{"compound": "orthorhombic GaW", "space_group": "Cmcm, no. 63", "method": "LDA", "average volume per atom [Å^3/atom]": 14.7}
{"compound": "cubic CuRhAgSi", "space_group": "F-43m, no. 216", "method": "PET-MAD-S 1.6 (machine-learned potential)", "ΔE_f [eV per atom]": -0.10}
{"compound": "tetragonal Cd5ZnNi4Pd2", "space_group": "I4/mmm, no. 139", "system": "at p = 4.5 GPa", "method": "r2SCAN", "average volume per atom [Å^3/atom]": 14.5}
{"compound": "rhombohedral ReMnSrBa2O8", "space_group": "R3m, no. 160", "method": "HSE06", "highest spin moment of any atom [μ_B]": 1.644}
{"compound": "SnPbS2", "space_group": "R-3m", "method": "rSCAN", "remark": "doubtful: the gap is so narrow that the bands may be crossed or inverted", "calculated minimum vertical band gap [eV]": 0.091}
{"compound": "hexagonal ZnAuHf", "space_group": "P-6m2, no. 187", "method": "r2SCAN", "basal-plane ρλ [10⁻¹⁶ Ω m²]": 16.80, "ρλ along the c-axis [10⁻¹⁶ Ω m²]": 5.201}
{"compound": "monoclinic NbTiSc2O7", "space_group": "Cm, no. 8", "method": "HSE06", "remark": "doubtful: a missing or small moment may come from starting with too little spin, or none", "calculated VBM–CBM gap [eV]": 0.00}
{"compound": "Ag6AsPS8", "space_group": "Pm", "method": "PBEsol", "ΔE_f [eV per atom]": -0.15}